First-principles data

Cd3Ag2Mg3 [P-62m], (11-21) face / RPBE / adsorption energy of H by RPBE 0.172 eV / adsorption energy of CO by RPBE -0.23 eV / adsorption energy of H less that of CO by RPBE 0.40 eV
Bi2SrO4 [C2/m], (100) face / HSE06, as a correction to r²SCAN+rVV10 / ionisation energy by HSE06 5.21 eV / electron affinity by HSE06 1.49 eV
LaCo2Ge2 [I4/mmm], (001) surface / DFT-r2SCAN / work function 2.03 eV
IrNbGe [Pnma], fluorine at an interstitial site / DFT-r2SCAN / binding energy of one added F atom 0.11 eV / volume that one added F atom takes up 10.2 Å³ / change of the cell's net moment with one F atom added 0.00 μB